## Mg2CdZnO4 (space group P-4m2), Ag substituting for Zn, 1 in 8
LDA results
net spin moment of the cell: 1.002 μB
largest spin moment on one atom: 0.325 μB

## SnMoO4 (space group No. 109), Ta atom occupying a Mo lattice site, on 1 of 4 sublattice sites
HSE12 results
remark: not the ground state
net spin moment of the cell: 7 μB
largest spin moment on one atom: 1.845 μB

## CdHgZn4S6 (space group No. 156), neutral H in an interstitial position, 36 atoms per supercell
TASK results
net spin moment of the cell: 1 μB
largest spin moment on one atom: 0.218 μB

## InGeI3 (space group No. 63), Mn atom occupying an In lattice site, on 1 of 6 sublattice sites
PBEsol results
remark: doubtful: the moment doesn't fit the electron count, so bands are partly filled on this k-mesh
net spin moment of the cell: 4.25 μB
largest spin moment on one atom: 4.103 μB

## GaBAs2 (space group No. 156), neutral As monovacancy (next to 1 B and 3 Ga), 36 atoms per supercell
r2SCAN+D4 results
remark: doubtful: the moment doesn't fit the electron count, so bands are partly filled on this k-mesh
net spin moment of the cell: 0.750 μB
largest spin moment on one atom: 0.317 μB

## Zn3Ta2O8 (space group No. 15), Bi atom occupying a Zn lattice site (site 1 of 2), on 1 of 6 sublattice sites
MGGAC results
net spin moment of the cell: 0.998 μB
largest spin moment on one atom: 0.372 μB

## GaAl3P2As2 (space group No. 38), neutral As monovacancy, 32 atoms per supercell
LDA results
remark: doubtful
net spin moment of the cell: 0.444 μB
largest spin moment on one atom: 0.101 μB

## cadmium monosulfide (space group No. 160), neutral H in an interstitial position, 24 atoms per supercell
r2SCAN results
remark: doubtful: the moment doesn't fit the electron count, so bands are partly filled on this k-mesh
net spin moment of the cell: 0.778 μB
largest spin moment on one atom: 0.151 μB